Calculated properties

- tetragonal BaCu₄SbP₂ in P4/mmm, tetragonal: r²SCAN elastic stiffness constant C11 144 GPa, elastic stiffness constant C12 20.7 GPa, elastic stiffness constant C13 57.6 GPa, elastic stiffness constant C33 103 GPa, elastic stiffness constant C44 36.4 GPa, elastic stiffness constant C66 20.3 GPa
- monoclinic Ba₈ZnSn₂ in C2/m, monoclinic: r²SCAN elastic stiffness constant C46 -0.9 GPa
- tetragonal Fe₄Co in I4/m, tetragonal: r²SCAN elastic stiffness constant C11 279 GPa, elastic stiffness constant C12 121 GPa, elastic stiffness constant C13 151 GPa, elastic stiffness constant C33 277 GPa, elastic stiffness constant C44 122 GPa, elastic stiffness constant C66 74.5 GPa
- orthorhombic NbRuIrPt in Pmmm, orthorhombic: r²SCAN elastic stiffness constant C11 479 GPa, elastic stiffness constant C12 229 GPa, elastic stiffness constant C13 217 GPa, elastic stiffness constant C22 502 GPa, elastic stiffness constant C23 188 GPa, elastic stiffness constant C33 514 GPa
- triclinic Mg₈V₅O₁₆ in P1, triclinic: r2SCAN+U elastic stiffness constant C24 15.0 GPa, elastic stiffness constant C25 -2.7 GPa, elastic stiffness constant C26 4.4 GPa, elastic stiffness constant C34 5.6 GPa, elastic stiffness constant C35 -0.6 GPa, elastic stiffness constant C36 -4.8 GPa
- MgTiPt6 in P4/mmm: r²SCAN elastic stiffness constant C11 337 GPa, elastic stiffness constant C12 177 GPa, elastic stiffness constant C13 179 GPa, elastic stiffness constant C33 333 GPa, elastic stiffness constant C44 125 GPa, elastic stiffness constant C66 125 GPa
- tetragonal MgTiIr₄Zn₂ in P4/mmm, tetragonal: r²SCAN elastic stiffness constant C11 370 GPa, elastic stiffness constant C12 119 GPa, elastic stiffness constant C13 169 GPa, elastic stiffness constant C33 302 GPa, elastic stiffness constant C44 124 GPa, elastic stiffness constant C66 72.7 GPa
- monoclinic Zn₃Mo₂O₉ in P2₁/m, monoclinic: r²SCAN elastic stiffness constant C44 35.1 GPa, elastic stiffness constant C55 19.4 GPa, elastic stiffness constant C66 26.1 GPa, elastic stiffness constant C15 -1.9 GPa, elastic stiffness constant C25 -0.9 GPa, elastic stiffness constant C35 -0.4 GPa